Calculated properties

We ran r²SCAN on a slab cut parallel to the (100) plane of TiIrAu (ca. 13 Å thick, in the ordered crystal's own setting, outermost Au sites occupied by Cu) and found that its near-Fermi-level density of states (DOS, window half-width ≈ 0.2 eV) is 0.738 states/eV per atom. We ran HSE on Pd2PtSn2 (Cmc21) and found that its near-Fermi-level density of states (DOS, window half-width ≈ 0.2 eV) is 0.273 states/eV per atom. We ran r²SCAN on a slab cut parallel to the (101) plane of CaY₄Pt₅ (approximately 10 Å thick, {510} in cubic notation, with palladium replacing the outermost platinum) and found that its near-Fermi-level density of states (DOS, window half-width ≈ 0.2 eV) is 0.557 states/eV per atom. We ran GGA-PBEsol on the (100) surface of CaZn2AlSi (I-4m2) (8.0 Å film) (remark: doubtful) and found that its near-Fermi-level density of states (DOS, window half-width ≈ 0.2 eV) is 0.380 states/eV per atom. We ran GGA-PBEsol on Sc₂CrC₂ (C2/m, monoclinic) and found that its near-Fermi-level density of states (DOS, window half-width ≈ 0.2 eV) is 0.629 states/eV per atom, its Voigt–Reuss–Hill shear modulus is 82.92 GPa, its aggregate Young's modulus Y (VRH) is 207.7 GPa, its νH is 0.253, its aggregate compressional wave velocity VP is 7.684 km s⁻¹ and its isotropic aggregate VS is 4.421 km s⁻¹. We ran r²SCAN on LaYPt₂(010) (Amm2, orthorhombic) (5.7 Å thick film) and found that its near-Fermi-level density of states (DOS, window half-width ≈ 0.2 eV) is 0.745 states/eV per atom. We ran r²SCAN+D3(BJ)-ATM on VCu₂(100) (I4/mmm, tetragonal) (8.8 Å thick film) and found that its near-Fermi-level density of states (DOS, window half-width ≈ 0.2 eV) is 0.679 states/eV per atom, its degree of spin polarisation around EF is 0.46 % and its largest local spin magnetic moment μ_spin is 2.416 Bohr magnetons. We ran MS-B86bl on Ru₂AlSi(110) (P4/mmm, tetragonal) (8.3 Å thick film) (remark: doubtful) and found that its near-Fermi-level density of states (DOS, window half-width ≈ 0.2 eV) is 0.559 states/eV per atom. We ran HSE12s on RuCo₂Ni₂Al₅ (P4mm, tetragonal) and found that its near-Fermi-level density of states (DOS, window half-width ≈ 0.2 eV) is 0.238 states/eV per atom, its degree of spin polarisation around EF is 3.03 % and its largest local spin magnetic moment μ_spin is 1.611 Bohr magnetons. We ran r²SCAN+SOC on MgZr₂Mo(110) (P4/mmm, tetragonal) (7.2 Å thick film) and found that its near-Fermi-level density of states (DOS, window half-width ≈ 0.2 eV) is 1.131 states/eV per atom. When full-Heusler ScAu₂Al(110) (6.9 Å thick film) is calculated with HSE (remark: doubtful), the near-Fermi-level density of states (DOS, window half-width ≈ 0.2 eV) is 0.370 states/eV per atom. When the (110) surface of Ni3Cu (P4/mmm) (5.2 Å film) is calculated with r²SCAN, the near-Fermi-level density of states (DOS, window half-width ≈ 0.2 eV) is 1.147 states/eV per atom, the degree of spin polarisation around EF is -72.88 % and the largest local spin magnetic moment μ_spin is 0.862 Bohr magnetons. We ran v2-sregTM on a slab cut parallel to the (110) plane of ScPt₂In (t ≈ 7 Å, outermost In atoms replaced with Cd) and found that its near-Fermi-level density of states (DOS, window half-width ≈ 0.2 eV) is 0.353 states/eV per atom. We ran rMS-RPBEl on the (101) surface of ScNi2Cu4 (I4/mmm) (11.2 Å film) and found that its near-Fermi-level density of states (DOS, window half-width ≈ 0.2 eV) is 0.615 states/eV per atom. When ScHfIr₂ (I4/mmm, tetragonal) is calculated with BEEF-vdW, the near-Fermi-level density of states (DOS, window half-width ≈ 0.2 eV) is 0.487 states/eV per atom and the average Fermi velocity is 5.371 10⁵ m/s. We ran r²SCAN on the (110) surface of LaHfRh2 (P4/mmm) (9.2 Å film) and found that its near-Fermi-level density of states (DOS, window half-width ≈ 0.2 eV) is 0.626 states/eV per atom.